According to TM, the neutral Al_Y defect in YPdGa2Al4 (P4/mmm, no. 123) (32 atoms per supercell) has a N(E) within ~0.4 eV of E_F of 0.273 states/eV per atom.

According to r2SCAN meta-GGA, the Zn_Co defect (site 1 of 6) in Co6Ni7Cu (P3m1, no. 156) (Zn doping level: 16.7%) has a N(E) within ~0.4 eV of E_F of 0.851 states/eV per atom, a spin polarisation of the electronic states near the Fermi level of -63.12 %, a total magnetic moment per cell of 13.52 μB and a largest local magnetic moment (spin contribution) of 1.993 μB.

At the DFT (PBEsol) level, Ge2Si3C5 (P1, no. 1) shows a N(E) within ~0.4 eV of E_F of 0.143 states/eV per atom.

According to SOGGA, Ti3Ru2Rh (P4/mmm, no. 123) has a N(E) within ~0.4 eV of E_F of 0.706 states/eV per atom.